Q: What does ωB97M-V/SMD//B3LYP-D4 give for Si–Ge bond cleavage in SiH2(GeH3)-GeH3 (a cluster model of SiGe) by HF2⁻ in aqueous solution (4 added explicit waters, c(etchant) = 1 mol/L, along the associative path) (remark: this method missed its lab check; ωB97M-V's barriers for Ge and SiGe are far above those from measured etch rates)?
A: The Gibbs energy barrier at 25 °C (largest rise from the reactants or any minimum reached first) is 80.6 kJ/mol, the log10 of the Eyring rate per bond in s⁻¹ (25 °C, 1 mol/L of etchant) is -1.3 and the log10 of the second-order Eyring rate constant per bond in L mol⁻¹ s⁻¹ (25 °C, dilute limit) is -1.3.

Q: What does ωB97M-V/C-PCM//B3LYP-D4 give for hydrolytic cleavage of the aluminum–oxygen bond of the Al2O3 model compound AlCl2(H2O)-OAl(OH)2(H2O) by H3O⁺ in aqueous acid (3 additional explicit water molecules, 1 M etchant, hydrolysis) (remark: this method missed its lab check; the metal has fewer neighbors than in many solids, so may react far more easily than its film; the metal may hold too few waters; ωB97M-V's barriers on metals are below measured ones; forms with a further bridge, which can be much lower, were left out)?
A: The Gibbs energy barrier at 25 °C (largest rise from the reactants or any minimum reached first) is 31.0 kJ/mol and the log10 of the Eyring rate per bond in s⁻¹ (25 °C, 1 mol/L of etchant) is 7.4.

Q: What does ωB97M-V/SMD//B3LYP-D4 give for the aqueous cleavage of the Si-C bond of Si(OH)F2-CH2SiH3 (a cluster model of SiC or SiCO) by two HF (3 further explicit waters, etchant at 1 mol/L, its parts already together, a second alternative to the lowest path found, associative path) (remark: this method missed its lab check)?
A: The Gibbs energy barrier at 25 °C (largest rise from the reactants or any minimum reached first) is 148.2 kJ/mol.

Task: estimate the ωB97M-V/SMD//B3LYP-D4 result for SiH2(GeH3)-GeH3 + NH4⁺/F⁻ (aqueous Si–Ge cleavage, SiGe cluster model) (3 more waters included explicitly, 1 mol dm⁻³ etchant with its components already associated, proceeds associatively) (remark: this method missed its lab check; ωB97M-V's barriers for Ge and SiGe are far above those from measured etch rates).
Answer: Gibbs energy barrier at 25 °C (largest rise from the reactants or any minimum reached first) 86.1 kJ/mol and log10 of the Eyring rate per bond in s⁻¹ (25 °C, 1 mol/L of preassociated etchant) -2.3

Task: estimate the ωB97M-V/SMD//B3LYP-D4 result for the aqueous cleavage of the Ge-O bond of Ge(GeH3)(OH)2-OGeH3 (a cluster model of germanium's native oxide) by acid hydrolysis with H3O⁺ (3 added explicit waters, c(etchant) = 1 mol/L, along the associative path) (remark: this method missed its lab check; probably too high, as the hydronium must stay beside the bond).
Answer: Gibbs energy barrier at 25 °C (largest rise from the reactants or any minimum reached first) 41.6 kJ/mol, log10 of the Eyring rate per bond in s⁻¹ (25 °C, 1 mol/L of etchant) 5.5 and log10 of the second-order Eyring rate constant per bond in L mol⁻¹ s⁻¹ (25 °C, dilute limit) 5.5

Task: estimate the LC-ωPBE-D3(BJ)/SMD//B3LYP-D4 result for Ge–Ge scission by F⁻ in aqueous media (germanium modeled as the Ge(GeH3)(OH)F–GeH3 cluster) (3 extra explicit H2O, [etchant] = 1 M, associative alternative to the lowest pathway found) (remark: this method missed its lab check; rough, as a constrained structure stands in for a saddle; ωB97M-V's barriers for Ge and SiGe are far above those from measured etch rates).
Answer: Gibbs energy barrier at 25 °C (largest rise from the reactants or any minimum reached first) 137.7 kJ/mol

Task: estimate the r²SCAN-D4/SMD//B3LYP-D4 result for the aqueous cleavage of the Ge-Si bond of Ge(OH)2-Si on an edge of a ten-atom cage cut from silicon and capped with H, as on a (100) face, with Si elsewhere (a cluster model of SiGe) by F⁻ (3 added explicit waters, c(etchant) = 1 mol/L, along the associative path) (remark: this method missed its lab check; ωB97M-V's barriers for Ge and SiGe are far above those from measured etch rates).
Answer: Gibbs energy barrier at 25 °C (largest rise from the reactants or any minimum reached first) 96.7 kJ/mol and log10 of the Eyring rate per bond in s⁻¹ (25 °C, 1 mol/L of etchant) -4.2

Task: estimate the ωB97M-V/C-PCM//B3LYP-D4 result for Si–Ge bond cleavage in Si(GeH3)(OH)2-GeH3 (a cluster model of SiGe) by OH⁻ in aqueous solution (2 added explicit waters, c(etchant) = 1 mol/L, along the associative path) (remark: this method missed its lab check; ωB97M-V's barriers for Ge and SiGe are far above those from measured etch rates).
Answer: Gibbs energy barrier at 25 °C (largest rise from the reactants or any minimum reached first) 50.2 kJ/mol and log10 of the Eyring rate per bond in s⁻¹ (25 °C, 1 mol/L of etchant) 4.0

Q: What does ωB97M-V/SMD//B3LYP-D4 give for Si–O bond cleavage in Si(OH)3-OSi(OH)2F (a cluster model of SiO2) by HF2⁻ in aqueous solution (3 extra explicit H2O, [etchant] = 1 M, associative alternative to the lowest pathway found) (remark: this method missed its lab check)?
A: The Gibbs energy barrier at 25 °C (largest rise from the reactants or any minimum reached first) is 46.2 kJ/mol.

Q: What does r²SCAN-D4/SMD//B3LYP-D4 give for the aqueous oxidation of the Ge-Si bond of Ge(OH)3-SiH3 (a cluster model of SiGe) by H2O2 with HF (3 further explicit waters, etchant at 1 mol/L, its parts already together, multistep oxidation) (remark: this method missed its lab check; ωB97M-V's barriers for Ge and SiGe are far above those from measured etch rates)?
A: The Gibbs energy barrier at 25 °C (largest rise from the reactants or any minimum reached first) is 35.6 kJ/mol and the log10 of the Eyring rate per bond in s⁻¹ (25 °C, 1 mol/L of preassociated etchant) is 6.6.

Q: What does ωB97M-V/SMD//B3LYP-D4 give for the aqueous cleavage of the Si-O bond of Si(OSiH3)2F-OSiH3 (a cluster model of SiO2) by acetic acid (3 further explicit waters, etchant at 1 mol/L, an alternative to the lowest path found, associative path) (remark: this method missed its lab check)?
A: The Gibbs energy barrier at 25 °C (largest rise from the reactants or any minimum reached first) is 76.3 kJ/mol.

Q: What does LC-ωPBE-D3(BJ)/SMD//B3LYP-D4 give for Si–N bond hydrolysis of the Si₃N₄ cluster model Si(NHSiH3)2F–NHSiH3 in water, assisted by CH₃COOH (3 extra explicit H2O, [etchant] = 1 M, associative alternative to the lowest pathway found) (remark: this method missed its lab check; ωB97M-V's Si-N barriers are far below those from measured etch rates)?
A: The Gibbs energy barrier at 25 °C (largest rise from the reactants or any minimum reached first) is 50.7 kJ/mol.

Task: estimate the LC-ωPBE-D3(BJ)/SMD//B3LYP-D4 result for NH4⁺-assisted Si–Ge cleavage by aqueous HF2⁻ in the Si(OH)3-GeH3 model of SiGe (3 more waters included explicitly, 1 mol dm⁻³ etchant with its components already associated, proceeds associatively) (remark: this method missed its lab check; ωB97M-V's barriers for Ge and SiGe are far above those from measured etch rates).
Answer: Gibbs energy barrier at 25 °C (largest rise from the reactants or any minimum reached first) 61.1 kJ/mol and log10 of the Eyring rate per bond in s⁻¹ (25 °C, 1 mol/L of preassociated etchant) 2.1

Q: What does PBE0-D3(BJ)/SMD//B3LYP-D4 give for the aqueous cleavage of the Si-N bond of SiF3-N(SiH3)2 (a cluster model of silicon nitride) by NH2OH (by its O) (3 further explicit waters, etchant at 1 mol/L, associative path) (remark: this method missed its lab check; ωB97M-V's Si-N barriers are far below those from measured etch rates)?
A: The Gibbs energy barrier at 25 °C (largest rise from the reactants or any minimum reached first, even off the path) is 62.0 kJ/mol.

Task: estimate the ωB97M-V/SMD//B3LYP-D4 result for the aqueous cleavage of the Al-N bond of AlCl2(H2O)-NHAl(OH)2(H2O) (a cluster model of AlN) by H2O2 (keeping its O-O bond) (3 further explicit waters, etchant at 1 mol/L, a path on which the metal first binds the new group) (remark: this method missed its lab check; the metal has fewer neighbors than in many solids, so may react far more easily than its film; the metal may hold too few waters; ωB97M-V's barriers on metals are below measured ones; forms with a further bridge, which can be much lower, were left out).
Answer: Gibbs energy barrier at 25 °C (largest rise from the reactants or any minimum reached first) 77.0 kJ/mol and log10 of the Eyring rate per bond in s⁻¹ (25 °C, 1 mol/L of etchant) -0.7

Q: What does LC-ωPBE-D3(BJ)/SMD//B3LYP-D4 give for the oxidation of the Ge–Si bond in GeH2(OH)-SiH3 (a cluster model of SiGe) by aqueous H2O2 in the presence of F⁻ (explicit solvation +3 H2O, 1 M etchant, components pre-bound, alternative to the lowest path located, stepwise oxidation) (remark: this method missed its lab check; rough, as a constrained structure stands in for a saddle; ωB97M-V's barriers for Ge and SiGe are far above those from measured etch rates)?
A: The Gibbs energy barrier at 25 °C (largest rise from the reactants or any minimum reached first) is 126.4 kJ/mol.

Task: estimate the PBE0-D3(BJ)/SMD//B3LYP-D4 result for the aqueous reaction Si(CH3)(OH)2-OSiH3 + H2O (Si–O cleavage, low-k organosilicate cluster model) (no further explicit waters, etchant at 1 mol/L, an alternative to the lowest path found, direct path with no adduct) (remark: this method missed its lab check).
Answer: Gibbs energy barrier at 25 °C (largest rise from the reactants or any minimum reached first) 148.2 kJ/mol

Task: estimate the ωB97M-V/SMD//B3LYP-D4 result for H2O2/HF-mediated oxidation of the Si-Si bond of SiH(OSiH3)(SiH3)-SiH3 (cluster model for native silicon oxide) in water (stepwise oxidation mechanism, with 3 additional explicit waters, etchant as a preformed complex at 1 M) (remark: this method missed its lab check).
Answer: Gibbs energy barrier at 25 °C (largest rise from the reactants or any minimum reached first) 107.4 kJ/mol and log10 of the Eyring rate per bond in s⁻¹ (25 °C, 1 mol/L of preassociated etchant) -6.0

Task: estimate the ωB97M-V/C-PCM//B3LYP-D4 result for the aqueous cleavage of the Si-O bond of Si(OH)3-OTi(OH)3 (a cluster model of a silicate of Ti) by acid hydrolysis with H3O⁺ (3 further explicit waters, etchant at 1 mol/L, an alternative to the lowest path found, associative path) (remark: this method missed its lab check; the metal has fewer neighbors than in many solids, so may react far more easily than its film; the metal may hold too few waters; forms with a further bridge, which can be much lower, were left out).
Answer: Gibbs energy barrier at 25 °C (largest rise from the reactants or any minimum reached first) 59.4 kJ/mol

Task: estimate the LC-ωPBE-D3(BJ)/SMD//B3LYP-D4 result for the aqueous cleavage of the Si-O bond of Si(CH3)2-O in the ring Si(CH3)2O(SiH2O)3 (a cluster model of a low-k organosilicate) by acid hydrolysis with H3O⁺ (extra explicit waters: 3, etchant: 1 M, mechanism: direct (no adduct), path: alternative to the lowest found) (remark: this method missed its lab check; probably too high, as the hydronium must stay beside the bond).
Answer: Gibbs energy barrier at 25 °C (largest rise from the reactants or any minimum reached first) 104.8 kJ/mol

Task: estimate the ωB97M-V/C-PCM//B3LYP-D4 result for the aqueous cleavage of the Si-As bond of SiF3-AsH2 (a cluster model of arsenic-doped silicon) by HF (3 further explicit waters, etchant at 1 mol/L, associative path) (remark: this method missed its lab check).
Answer: Gibbs energy barrier at 25 °C (largest rise from the reactants or any minimum reached first) 59.1 kJ/mol and log10 of the Eyring rate per bond in s⁻¹ (25 °C, 1 mol/L of etchant) 2.4

Q: What does ωB97M-V/C-PCM//B3LYP-D4 give for Hf–O rupture in Hf(OH)3–OZr(OH)3 by H3O⁺-accompanied HF in aqueous medium (cluster model, doped or mixed HfO2) (3 further explicit waters, etchant at 1 mol/L, its parts already together, a second alternative to the lowest path found, a path on which the metal first binds the new group) (remark: this method missed its lab check; the metal has fewer neighbors than in many solids, so may react far more easily than its film; the metal may hold too few waters; ωB97M-V's barriers on metals are below measured ones; forms with a further bridge, which can be much lower, were left out)?
A: The Gibbs energy barrier at 25 °C (largest rise from the reactants or any minimum reached first) is 71.5 kJ/mol.

Q: What does ωB97M-V/C-PCM//B3LYP-D4 give for Si-Br scission by OH⁻ (aq., Si(SiH3)3-Br cluster for post-halogen-etch Si) (no extra explicit waters, [etchant] = 1 mol/L, direct path with no adduct formed) (remark: this method missed its lab check; rough, as its top isn't a saddle; with so few waters the barrier may be far off)?
A: The Gibbs energy barrier at 25 °C (largest rise from the reactants or any minimum reached first) is 21.5 kJ/mol and the log10 of the Eyring rate per bond in s⁻¹ (25 °C, 1 mol/L of etchant) is 9.0.

Task: estimate the LC-ωPBE-D3(BJ)/SMD//B3LYP-D4 result for the aqueous-phase reaction in which H2O2 oxidizes the Si-H bond of a SiH(GeH3)2-H cluster used to model SiGe (+3 explicit H2O, 1 M etchant, 1-step oxidation, alternative to the lowest route found) (remark: this method missed its lab check).
Answer: Gibbs energy barrier at 25 °C (largest rise from the reactants or any minimum reached first) 165.9 kJ/mol